Simulation summary

1. one Cl atom replacing one O atom in amorphous Ga-Zn oxide (Ga:Zn atomic ratio 1:2), charge +1, as a chloride ion, with Cl bonded to Ga at 2.24 Å, Zn at 2.38 Å, Zn at 2.77 Å: r2SCAN (remark: a learned potential made the glass) highest local vibrational mode frequency of the defect (harmonic, frozen host) 294 cm-1, Bader effective charge of that Cl -0.63 e
2. F on O's site in amorphous InGaZnO4, charge +1, as a fluoride ion, with F bonded to Ga at 1.98 Å, In at 2.35 Å, In at 2.36 Å: r2SCAN (remark: a learned potential made the glass) highest local vibrational mode frequency of the defect (harmonic, frozen host) 361 cm-1, Bader effective charge of that F -0.80 e